Simulation summary

LiRuO₃ (C2/m) was studied in MS0, where its density of states within about 0.4 eV of the Fermi level equals 0.433 states/eV per atom.
A (10-10) film of Y3PtZn3Si2 (about 12 Å thick (on the ordered crystal's own axes), with Lu for the outermost Y) was studied in PBEsol, where its work function equals 3.29 eV.